Q: What does r²SCAN give for monoclinic Ga₂O₃ in C2/m (β-Ga₂O₃ prototype, setting b < c < a, β = 104°, shear in the (001)[010] slip system, other σij = 0)?
A: The interatomic distance of the most elongated Ga-O neighbor pair at 0% applied shear strain is 2.078 Å, the interatomic distance of the most elongated Ga-O neighbor pair at 1.4% applied shear strain is 2.095 Å, the interatomic distance of the most elongated Ga-O neighbor pair at 3.5% applied shear strain is 2.126 Å, the interatomic distance of the most elongated Ga-O neighbor pair at 7% applied shear strain is 2.193 Å, the interatomic distance of the most elongated Ga-O neighbor pair at 8.8% applied shear strain is 2.244 Å and the interatomic distance of the most elongated Ga-O neighbor pair at 9.4% applied shear strain is 2.273 Å.

Q: What does HSE06 + transition-state theory with a kT/h prefactor give for an O vacancy near the interface of amorphous Al2O3 on amorphous InGaZnO4 (0.6 Å into the amorphous Al2O3 from interface 1, total charge +2, reaction: H in the O vacancy + H on a nearby anion → the vacancy + H2) (remark: one path at one site in one model; not checked against measurements)?
A: The log10 of the ZPE-corrected forward rate constant in s⁻¹ at 125 °C is -3.4, the log10 of the ZPE-corrected forward rate constant in s⁻¹ at 400 °C is 3.5, the log10(k_rev/s⁻¹) with zero-point energy correction at 125 °C is 4.8 and the log10(k_rev/s⁻¹) with zero-point energy correction at 400 °C is 8.4.

Task: estimate the LDA result for Sb-doped wurtzite AlN with Sb on 25% of cation sites (fully relaxed, single Al₃₆Sb₁₂N₄₈ SQS).
Answer: basal-plane static dielectric constant at fixed strain 21.34 and static dielectric constant along c at fixed strain 20.39

Q: What does r²SCAN give for an In atom (bonded to 5 O and 1 H; to 6 O without the defect; 2.16 Å from the defect) at an O vacancy holding two H (charge +2; as one H on metal and a hydroxyl; the missing O was bonded to 3 In and 1 Zn; nearest metals In at 2.0 Å, In at 2.5 Å, In at 2.6 Å, Zn at 2.6 Å and In at 3.6 Å) in amorphous In-Ga-Zn oxide (In:Ga:Zn = 5:1:3) (remark: not checked against measurements; a learned potential made the glass; without the cell's charged background, about 0.2 eV higher per unit of positive charge; with the core hole its sign may differ)?
A: The initial-state In 1s core-level shift (CLS) from the mean In binding energy in the defect-free film is 0.38 eV and the ΔEB(In 1s, initial state) with respect to the same site in the defect-free cell is 0.12 eV.

Q: What does transition-state theory on RPBE with PBEsol's prefactor give for a single ruthenium atom on the (100) face of molybdenum (remark: the same calculation in r2SCAN+rVV10 missed its lab check on barriers)?
A: The hop frequency per pathway in the easiest direction at 25 °C is 1.5e-06 s⁻¹, the hop frequency per pathway in the easiest direction at 100 °C is 0.0065 s⁻¹, the hop frequency per pathway in the easiest direction at 250 °C is 92 s⁻¹ and the hop frequency per pathway in the easiest direction at 400 °C is 18000 s⁻¹.

Q: What does ωB97M-V//ωB97X-D3(BJ) give for the gas-phase dissociative electron attachment e⁻ + NHiPr → MeCH=NH + CH3⁻ (parent molecule: isopropylaminyl radical) (remark: not checked against measurements)?
A: The 0 K thermochemical limit for the reaction is 0.65 eV.

Q: What does RPBE//rev-vdW-DF2 give for the reaction Ru(MeCp)* → Ru(cyclo[C(CH2)CHCHCHCH])* + H* on Ru(0001)?
A: The forward activation barrier from the adsorbed reactant is 1.12 eV.

Task: estimate the rev-vdW-DF2 result for XeF₂ on the bare iridium (111) surface (coverage 0.98 per nm², reacted: split into Xe (on Ir) and 2 × F (on Ir), 2 Xe-F bonds opened) (remark: the same calculation in r2SCAN+rVV10 missed its lab check).
Answer: reactive adsorption energy from the gas (negative if exothermic) -3.57 eV

Task: estimate the r2SCAN+rVV10 result for the anatase polymorph of TiO₂ with 1 In and 1 Ta incorporated substitutionally at Ti sites for every 8 formula units (most stable of the configurations tested, unstressed P-42m structure) (remark: not checked against measurements; its symmetry isn't settled).
Answer: mean Ti–X distance (X = bonded atom) 1.955 Å, min. Ti bond length 1.921 Å, CN_eff(Ti) 6, maximum Ti displacement from the ideal position 0.12 Å, mean In–X distance (X = bonded atom) 2.097 Å and min. In bond length 2.060 Å

Q: What does rev-vdW-DF2 give for an ordered monolayer of the thiol C7H8S (R-SH → RS* + ½ H2, R = benzyl) on bare W(110) (3.54 molecules per nm², 1 per cell) (remark: this kind of calculation missed its lab check; such tilts were far too large)?
A: The chain tilt angle from the surface normal is 62 deg.

Task: estimate the r²SCAN result for a Zn atom (neighbours O at 1.92, 1.97, 2.10 and 2.35 Å; H at 1.64 Å; nearest metal Zn at 2.78 Å; 1.64 Å from the defect) at an O vacancy holding two H (charge 0; as two H on metals; the missing O was bonded to 1 In and 3 Zn; nearest metals Zn at 1.9 Å, Zn at 1.9 Å, In at 2.1 Å, Zn at 2.2 Å and In at 3.6 Å) in amorphous In-Ga-Zn-O (In:Ga:Zn = 5:1:6) (remark: such values missed their lab check; a learned potential made the glass).
Answer: ⁶⁷Zn quadrupolar coupling constant C_Q -19.0 MHz and electric-field-gradient (EFG) asymmetry η 0.64

Q: What does PBEsol ΔSCF on r2SCAN geometries give for a Re_{Ga} center in monoclinic InGaZnO₄ in P2/m (Ga and Zn ordered in rows, charge +4, atom: Zn with 4 O at 1.90 to 2.13 Å, 3.4 Å from the defect) (remark: such values missed their lab check, which had only other elements)?
A: The Zn 2p XPS chemical shift relative to the defect-free host is 1.52 eV.

Q: What does LDA give for Er-substituted rutile TiO₂ (16-f.u. supercell, 2 Er_Ti, 1 oxygen vacancy) (energetically most favorable arrangement found, no external stress, P1 space group, axes of the rutile parent cell with a ≤ b, single-domain fixed-cell response at 0 K) (remark: the same calculation in r2SCAN+rVV10 missed its lab check; the rutile cell can't hold a distortion that may lower it; seems to include a switch that may be irreversible; the cell is polar, so this may be a frozen ferroelectric's response; undoped rutile TiO2 comes out much too soft)?
A: The large-signal permittivity along c over ±1 MV/cm is 189, the ΔPc at 1 MV/cm (E ∥ c, stiffer sense) is 11.13 μC/cm2, the energy-storage density W at E = 1 MV/cm (E ∥ c, stiffer polarity) is 5.04 J/cm³, the induced polarization P_ind at E = 1 MV/cm (along c, softer polarity) is 22.09 μC/cm2 and the electrostatic energy density stored under a field of 1 MV/cm applied in the softer sense of the c axis is 9.20 J/cm³.

Task: estimate the r2SCAN+rVV10 result for H₂ adsorbed on amorphous Al₂O₃ (F: 7.2 nm⁻²) (undissociated, 0.90 molecules/nm²) (remark: one small patch, and a learned potential made the glass; the surface is metastable, as it has a lower form).
Answer: shortest nonbonded H···Al distance between adsorbate H and surface Al 2.26 Å and largest adsorption-induced change in H-H bond length 0.010 Å

Q: What does r2SCAN+rVV10 give for wurtzite-structure AlN containing 8.33 at.% calcium and 8.33 at.% zirconium relative to total cations ((0001)-oriented film at +1% biaxial strain, single Al₄₀Ca₄Zr₄N₄₈ special quasirandom structure)?
A: The CN_eff(N) is 3.7 and the average length of bonds to N is 1.927 Å.

Q: What does RPBE on rescaled rev-vdW-DF2 geometries give for Sc-terminated ScSi(010) with one Si atom 0.4 Å below the surface replaced by C (axes c < a < b) (remark: the same calculation in rev-vdW-DF2 missed its lab check on pure metals; reference state: run without spin, though it may be magnetic)?
A: The segregation energy E_seg with respect to the same type of site at a depth of 5.4 Å (negative if this site is favoured) is -0.01 eV.

Q: What does detailed balance with unit sticking on optB88-vdW//rev-vdW-DF2 give for CF4 adsorbed on Rh(211) (remark: the same calculation in rev-vdW-DF2 missed its lab check on binding energies)?
A: The log10 of the desorption rate constant in s⁻¹ at 200 °C is 12.3, the log10 of the desorption rate constant in s⁻¹ at 300 °C is 12.6 and the log10 of the desorption rate constant in s⁻¹ at 400 °C is 12.8.

Task: estimate the r²SCAN result for the inclusion of four cubically stacked layers on (0001) in hexagonal Be in P6₃/mmc (upper and lower faces combined) (remark: not checked against measurements).
Answer: planar fault energy 1145 mJ/m² and unrelaxed fault energy 1214 mJ/m²

Q: What does r2SCAN + Boltzmann transport with electron-phonon scattering give for NiAs-type NiBi in P6₃/mmc (remark: this method missed its lab check on Hall coefficients for a constant mean free path)?
A: The ordinary low-field Hall coefficient RH for B ∥ a at 295 K (negative for electrons) is -0.793 ×10⁻¹⁰ m³/C, the RH (ordinary, B → 0, B ∥ c, T = 295 K, negative if electron-like) is -1.80 ×10⁻¹⁰ m³/C, the direction-averaged ordinary low-field Hall coefficient RH at 295 K (negative for electrons) is -1.13 ×10⁻¹⁰ m³/C and the phonon-limited Hall mobility at 295 K from direction-averaged transport coefficients is 11 cm²/Vs.

Task: estimate the HSE06 + one-dimensional multiphonon theory result for a Lu_{Hf} center in orthorhombic HfO₂ in Pca2₁ (spin-polarized, total moment 2 μB at charge state +1 and 1 μB at charge state 0) (remark: the same atoms are lower as another defect; the carrier changes its orbital on the way; from an extrapolated curve; near or past the s-wave limit, so it only shows fast capture; such values missed their lab check badly, and real capture can be far faster).
Answer: σp (direct multiphonon, 300 K, q = 0) 1.7e-15 cm², σp (direct multiphonon, 150 K, q = 0) 9.2e-16 cm², σp (direct multiphonon, 450 K, q = 0) 2.4e-15 cm², Cp (300 K, direct multiphonon capture, defect charge q = 0 before capture) 1.1e-08 cm³/s and Ea of the hole-capture cross-section σp(T) around 300 K (initial charge state q = 0) 0.02 eV

Q: What does HSE06-D3//r2SCAN+rVV10 give for H2S adsorbed on bare tetragonal SrTiO3(001), SrO-ended (coverage 0.83 per nm², reacted: split into SH (on Sr) and H (on O), 1 S-H bond opened) (remark: not checked against measurements; the real surface's reconstruction is left out; other products may be lower)?
A: The reactive adsorption energy from the gas (negative if exothermic) is -2.15 eV.

Task: estimate the CCSD(T)//ωB97X-D3(BJ) result for gaseous S2Cl2 (name: disulfur dichloride) (remark: not checked against measurements).
Answer: VEA 0.47 eV and vertical electron detachment energy of the anion 3.35 eV

Q: What does transition-state theory on HSE06-D3(BJ)//r2SCAN+rVV10 give for the reaction O-H* + MoO2Cl2 → O-MoO2Cl* + HCl at a full inhibitor layer of trimethoxy(propyl)silane (bound by Si(nPr)(OMe)3 + H* → SiC5H13O2* + CH4O; 1.6 per nm²) on amorphous Ta₂O₅ surface with an OH density of 4.7 nm⁻² (A = 1.27 nm², P = 10 Pa) (remark: not checked against measurements; one patch of a glass that a learned potential made; the slab has a lower form; with estimated vibrations)?
A: The log₁₀ of the net reaction rate per surface site (s⁻¹) at 250 °C, side reactions ignored is 3.1, the log₁₀ of the net reaction rate per surface site (s⁻¹) at 400 °C, side reactions ignored is 2.3 and the log₁₀ of the net reaction rate per surface site (s⁻¹) at 550 °C, side reactions ignored is 1.8.

Task: estimate the PW6B95-D3(BJ)//ωB97X-D3(BJ) result for the gas-phase reaction HfCl4 + SiH(NH2)3 → HfHCl3 + SiCl(NH2)3 (second reactant: a molecular model of a hydride on nitride; surface modeled: silicon nitride) (remark: not checked against measurements; the saddle lies below the separated products; another of the model's groups binds in the highest saddle, which may lie too low; a lower saddle may exist).
Answer: ΔH‡ (298 K, singlet path, vs. separated reactants) -7.1 kJ/mol

Q: What does LDA give for polar orthorhombic (Pca21) ZrO2 with N on 1.56% of the anion sites and F on 1.56% of the anion sites (relaxed lattice, Zr₃₂O₆₂NF simulation cell) (remark: not checked against measurements)?
A: The a is 5.214 Å, the unit-cell edge b is 5.020 Å and the unit-cell edge c is 5.039 Å.

Q: What does ωB97X-D3(BJ) give for gaseous Mg(NHMe)2⁻ (doublet, anion of: bis(methylamido)magnesium)?
A: The centre-to-ligand Mg–N distance is 1.961 Å and the N-Mg-N bond angle is 123 deg.

Task: estimate the B3LYP-D4/C-PCM with 12 explicit outer waters result for [Al(C₆H₅O₇)(OH)(H₂O)₂]− in water (octahedral, singlet, ligand bound by 1 alcohol OH and 2 carboxyl O, protonated at coordinated alcohol O; ligand, in any protonation state: citrate).
Answer: avg. d(Al–O_carboxyl) 1.923 Å, mean bond length from Al to the ligand's alcohol OH 2.000 Å, Al–O(H) bond length (avg.) 1.802 Å, mean Al–O(water) bond distance 1.910 Å, total number of HBs donated to the outer solvating waters 4 and count of accepted hydrogen bonds from outer-sphere water 8

Task: estimate the r2SCAN ΔSCF on r2SCAN+rVV10 geometries result for a Si atom (in Cl5Si2; bonded to 3 Cl and Si) of the adsorbed product of the step O-H* + Si2Cl6 → O-Si(SiCl3)Cl2* + HCl (SiCl3 = trichlorosilyl) on α-cristobalite SiO₂(101) with 4.9 Q³ silanols/nm² (at a coverage of 0.61/nm²) (remark: not checked against measurements; the product may have lower forms).
Answer: Si 2p3/2 binding energy shift relative to Si bonded to 3 Cl and Si in gas-phase Si₂Cl₆ -0.41 eV, initial-state contribution to the Si 2p3/2 core-level shift relative to Si bonded to 3 Cl and Si in gas-phase Si₂Cl₆ 0.16 eV and Si 2p3/2 BE shift due to final-state effects (ref. Si bound to 3 Cl and Si in Si₂Cl₆ vapour) -0.57 eV

Task: estimate the ωB97M-V//ωB97X-D3(BJ) result for the gas-phase electron-impact dissociative ionization GeH₃Cl + e⁻ → Cl⁺ + GeH₃ + 2e⁻ (remark: not checked against measurements).
Answer: 0 K thermochemical limit for the reaction 17.08 eV

Task: estimate the ωB97X-D3(BJ) result for gaseous GeH3 (name: germyl radical).
Answer: stockholder (Hirshfeld) charge on Ge 0.17 e, Hirshfeld partial charge on each hydrogen atom -0.06 e, spin population (Hirshfeld) of the germanium atom 0.85 and unpaired spin population on each hydrogen from Hirshfeld analysis 0.05

Task: estimate the r2SCAN + a Boltzmann size-effect model result for tetragonal CaCo₂Si₂ in I4/mmm (single-crystalline, (100) top surface, in-plane current with I ⟂ [010], specularity parameter p = 0 at all surfaces) (remark: not checked against measurements; its bulk resistivity comes from a calculation that missed its lab check).
Answer: 295 K resistivity of a square nanowire, 5 nm × 5 nm cross-section 28.4 μΩ cm, 295 K resistivity of a square nanowire, 10 nm × 10 nm cross-section 18.4 μΩ cm and 295 K resistivity of a square nanowire, 20 nm × 20 nm cross-section 13.2 μΩ cm

Q: What does HISS give for a V_O+2H complex in a-InGaZnO (In:Ga:Zn = 1:4:1) (n-type limit (EF at the CBM), references ½O₂ and ½H₂) (remark: a learned potential made the glass; not checked against measurements)?
A: The SD of E_form over sites (charge state +2) is 0.49 eV and the SD of E_form over sites (charge state 0) is 0.38 eV.